Computed values

hybrid DFT (HSE06) gives a neutral O interstitial in Hf6GaBi2 [P-62m] (27-atom cell, from the pure elements) (remark: doubtful: it includes the strain energy of another functional's geometry) a formation enthalpy of -3.76 eV.
TPSS predicts that La substituting for Mo in MoIr3 [P63/mmc] (1 in 6) (remark: doubtful: it includes the strain energy of another functional's geometry) has a ΔE_sub of 1.68 eV.
vdW-DF2 predicts that the (010) face of GaPt₂Zr₂ [#15] (11.2-Å-thick slab) has a calculated band gap E_g of 0.00 eV.
DFT-PBEsol predicts that the (001) face of ZnZr₂C [#63] (9.1-Å-thick slab) has a D(E) averaged from about 0.2 eV below to about 0.2 eV above E_F of 0.663 states/eV per atom.
DFT-PBEsol gives a neutral Sb monovacancy (V_{Sb}) (next to 4 Ga) in ordered Ga₀.₅Al₀.₅Sb [#115] (48-atom supercell, referenced to the pure elements) a formation enthalpy of 2.94 eV.
optB88-vdW gives SrY3Pd4 [Cm] a D(E) averaged from about 0.4 eV below to about 0.4 eV above E_F of 0.637 states/eV per atom.
DFT (r2SCAN) gives a (100)-oriented slab of CuPd₂Sc (film thickness ca. 10 Å, Miller indices {110} in the underlying tetragonal lattice, Au substitution at the outermost Cu positions) a vacuum work function of 3.99 eV.
hybrid DFT (HSE06) gives Sn₂In₂Ag [#107] a D(E) averaged from about 0.4 eV below to about 0.4 eV above E_F of 0.405 states/eV per atom.
DFT-PBEsol gives ScMg₁₁B₄N₁₂ [#8] (dopants far apart) (remark: doubtful) a pair interaction energy (negative = attractive) of 0.028 eV.
r²SCAN+rVV10 gives a neutral Fe monovacancy (V_{Fe}) in Co₂FeHf₃ [#164] (36-atom supercell, referenced to the pure elements) (remark: doubtful: it includes the strain energy of another functional's geometry) a formation enthalpy of 1.47 eV.
DFT-PBEsol gives Hf substituting for Ti in TiCoPtAl [I-4m2] (1 in 8) a ΔE_sub of 0.23 eV.
DFT-PBEsol predicts that the (100) face of GaPt₂CaSi [#129] (8.3-Å-thick slab) has a specific surface energy of 1.17 J m⁻².
r²SCAN+rVV10 predicts that a Ni-for-Pd substitution (Ni_{Pd}) in Al₂CuPd [#225] (1 in every 8 substituted) has a ΔE_sub of 0.46 eV.
r²SCAN+rVV10 predicts that a Pb-for-Al substitution (Pb_{Al}) (site 1 of 2) in Al₂Ga₃BAs₆ [#1] (1 in every 4 substituted) has a ΔE_sub of 2.35 eV.
DFT-PBEsol predicts that a neutral Ru-on-W antisite in Ta3NbW2Ru2 [Pmm2] (32-atom cell) (remark: doubtful: the average over energy may be far from the value at the Fermi level itself, and can even change the other way) has a D(E) averaged from about 0.4 eV below to about 0.4 eV above E_F of 0.584 states/eV per atom.
DFT (r2SCAN) gives the (110) face of FeAs₄ [#12] (10.5-Å-thick slab) a ⟨d_NN⟩ of 2.301 Å, a film thickness measured between the outermost atomic centers of 9.573 Å and a minimum atomic pair distance r_min of 2.186 Å.